DFT results

Q: What does HSE12 give for Cr at the Al position in NbRu₂Al (space group Fm3̄m) (1 in 8)?
A: The electronic DOS in a window of about ±0.4 eV centered on the Fermi energy is 0.127 states/eV per atom, the spin polarisation near the Fermi level is 86.71 %, the total spin moment per cell is 2.992 μ_B and the largest local spin magnetic moment μ_spin is 3.301 μ_B.

Q: What does r²SCAN give for In substituting for Mg (site 2 of 2) in SrMg2Pt (space group R3m) (6.25% In)?
A: The unit-cell edge length a is 4.644 Å, the cell length c is 16.93 Å, the doped-site bond distance d_avg, averaged over the 6 nearest neighbours is 2.867 Å and the relative change in mean atomic volume is 0.056 %.

Task: estimate the rev-vdW-DF2 result for Y₃AlInN₅ (space group Imm2) (remark: doubtful: it includes the strain energy of another functional's geometry).
Answer: energy relative to the composition-weighted average of Y₃In₂N₅ and Y₃Al₂N₅ in their Immm forms 2.568 meV atom⁻¹

Q: What does AM05 give for Sb substituting for Ge in GeSi2 (space group P63/mmc) (1 in 12) (remark: doubtful: it includes the strain energy of another functional's geometry)?
A: The energy of substitution is 0.94 eV.

Task: estimate the GGA-PBEsol result for a neutral Ga vacancy defect in In₄Ga₂P₃Sb₃ (space group C2) (24-atom cell, from the pure elements) (remark: doubtful: it relaxed to a cell whose proportions differ from the given one's by over 8%).
Answer: energy of formation 2.18 eV

Task: estimate the AM05 result for Te substituting for I in Sr4AuN2I (space group R-3m) (1 in 4) (remark: doubtful: it includes the strain energy of another functional's geometry).
Answer: energy of substitution 1.54 eV

Task: estimate the rVV10 result for a neutral Se vacancy defect (site 6 of 6) in Hf₃ZrS₂Se₆ (space group P3m1) (36-atom cell, from the pure elements).
Answer: energy of formation 3.04 eV

Task: estimate the HSE result for a neutral P-on-Al antisite defect in In₃AlP₃As (space group Pmm2) (32-atom cell).
Answer: theoretical largest gap near EF 0.656 eV and theoretical E_LUMO − E_HOMO 0.656 eV

Q: What does r²SCAN give for In at the Zn position (site 2 of 2) in Rh₃Zn (space group R3̄m) (1 in 9)?
A: The electronic DOS in a window of about ±0.4 eV centered on the Fermi energy is 1.073 states/eV per atom.

Q: What does HSE give for the (1 0 0) face of ruthenium dioxide (RuO₂) (space group C2/m) (13.8 Å film)?
A: The vacuum work function is 6.03 eV.
In experiments on RuO2 (tetragonal, P42/mnm), the work function is 5.2 eV.

Task: estimate the HSEsol result for a neutral Co-on-Mg antisite in MgCo6GaC2 (space group Fm-3m) (40-atom cell).
Answer: electronic DOS in a window of about ±0.4 eV centered on the Fermi energy 0.256 states/eV per atom, spin polarisation near the Fermi level 0.62 % and largest local spin magnetic moment μ_spin 2.487 μ_B

Q: What does BEEF-vdW give for Pd at the Cu position in cupric oxide (CuO) (space group P4₂/mmc) (25% Pd)?
A: The electronic DOS in a window of about ±0.4 eV centered on the Fermi energy is 0.559 states/eV per atom.

Task: estimate the r²SCAN+rVV10 result for the (101) surface of PdS (space group P42/mmc) (15.1 Å film).
Answer: EA 5.54 eV

Task: estimate the HSE result for a neutral Mg vacancy (14-fold site) in Mg5GaSn (space group P4/mmm) (28-atom cell).
Answer: electronic DOS in a window of about ±0.4 eV centered on the Fermi energy 0.224 states/eV per atom

Q: What does HISS give for Y₂Rh₃Ge (space group R3̄m)?
A: The electronic DOS in a window of about ±0.4 eV centered on the Fermi energy is 0.382 states/eV per atom.

Task: estimate the GGA-PBEsol result for the (010) surface of La6NSe3S2 (space group C2/m) (12.3 Å film).
Answer: vacuum work function 2.71 eV